Computed values

crystal	space group	system	theory	remark	result	expt.
triclinic ordered MgGa₀.₅Al₁.₅O₄	P1, No. 1	-	r2SCAN meta-GGA	-	calculated largest energy gap near the Fermi level 4.205 eV; calculated E_LUMO − E_HOMO 4.205 eV	-
(100) tetragonal NiAgSrAs₂ surface	I4̄m2, No. 119	thickness t = 6.4 Å	GGA-PBEsol	-	mean nearest-neighbour distance 2.581 Å; vertical distance between the film's topmost and bottommost nuclei 4.799 Å; closest atom–atom distance 2.362 Å	-
monoclinic Sn₂TiO₆	C2, No. 5	-	GGA-PBE	doubtful: it includes the strain energy of another functional's geometry	formation energy per atom -1.98 eV/atom	-
monoclinic ordered Al₀.₁₂₅Ga₀.₈₇₅P₀.₈₇₅Sb₀.₁₂₅	Cm, No. 8	-	PBE+D3(BJ)	-	electron effective mass m* 0.16 m_e	-
scheelite zirconium orthogermanate	-	-	PBE0@PBE	-	calculated smallest direct gap 6.883 eV	-
InGaS3	R32	-	GGA-PBEsol	-	lattice parameter along the a axis 6.367 Å; unit cell dimension c 17.06 Å	-
rhombohedral ordered Sn₀.₅Ge₀.₅S₀.₅Se₀.₅	R3m, No. 160	neutral missing Ge atom, supercell size: 28 atoms, reference: pure elements	SevenNet-l3i5 (machine-learned potential)	-	E_f 0.06 eV	-
PtCoO2	R-3m	(11-20) surface, 4.2 Å film	r²SCAN+rVV10	doubtful: it includes the strain energy of another functional's geometry	surface energy σ 2.38 J/m^2	-
InAlN2	P3m1	neutral N interstitial, 36-atom cell	GGA-PBEsol	-	total magnetic moment per cell 1 μB; maximum atom-resolved spin moment 0.278 μB	-
TiTaC2	P4/mmm	(110) surface, 6.6 Å film	r2SCAN meta-GGA	-	WF 3.61 eV	-
hexagonal ReTiSi	P6̄2m, No. 189	-	GGA-PBE	-	average volume per atom 14.5 Å^3/atom	-
(110) zinc-blende Sn₀.₅Ge₀.₅ surface	-	4.4 Å slab, dangling bonds saturated with H	GGA-PBEsol	doubtful: it includes the strain energy of another functional's geometry	E_surf with the bulk solid and H₂ molecules as reference states 0.397 J/m^2	-
hexagonal Co₆WTa	P6̄m2, No. 187	-	SevenNet-l3i5 (machine-learned potential)	-	formation energy per atom -0.23 eV/atom	-
(010) orthorhombic stannous sulfide surface	Pnma, No. 62	thickness t = 6.0 Å	GGA-PBEsol	-	conduction band minimum below the vacuum level 4.28 eV	SnS (Pnma): electron affinity 3.65 eV (single crystal, 300 K, XPS and IPES)
trigonal CoFeMn	P3m1, No. 156	-	GGA-PBEsol	doubtful	average volume per atom 10.1 Å^3/atom	-
diantimony tritelluride	-	neutral missing Te atom (3-fold site) in a sheet, biaxial ε∥ = -2%, cell size 45 atoms, Sb-rich chemical potentials	PW91	doubtful: it includes the strain energy of another functional's geometry	E_f 1.07 eV	-
monoclinic ordered In₀.₅Ga₀.₂₅Al₀.₂₅As	Cm, No. 8	-	GGA-PBEsol	-	average volume per atom 25.4 Å^3/atom	-
ScAlN2	C2/m	Si substituting for Al (site 2 of 2), 1 in 6	GGA-PBEsol	-	calculated largest energy gap near the Fermi level 1.058 eV; calculated E_LUMO − E_HOMO 0.000 eV	-
(010) monoclinic InSbTe₃ surface	Cc, No. 9	thickness t = 8.2 Å	GGA-PBE	-	calculated band-gap energy 0.94 eV	-
orthorhombic NbTiGe₄	F222, No. 22	neutral interstitial O atom, 36 atoms per supercell	GGA-PBEsol	-	mean density of states in a window of roughly ±0.4 eV centred on EF 0.373 states/eV per atom	-
trigonal TaHf₂C₃	P3̄m1, No. 164	-	GGA-PBEsol	-	elastic modulus C33 540.8 GPa; elastic modulus C44 235.1 GPa; ν (Hill average) 0.199; polycrystalline longitudinal sound velocity 6.505 km/s; isotropic aggregate VS 3.989 km/s; Debye temperature from elastic constants 576.8 K	-
tetragonal NbZrCN	P4/mmm, No. 123	-	PET-OMat-S (machine-learned potential)	-	formation energy per atom -1.02 eV/atom	-
ferroelectric lithium metaniobate	-	-	GGA-PBEsol	-	calculated band-gap energy 3.49 eV	band gap 4.2 eV (trigonal, single crystal)
demicheleite-(I) (bismuth thioiodide)	Pnma, No. 62	(010) slab, thickness t = 8.3 Å	HSE06@PBE	-	ionization potential 6.64 eV	BiSI (Pnma): ionisation energy 6.1 eV (approximate; BiOI contamination observed on sample surface)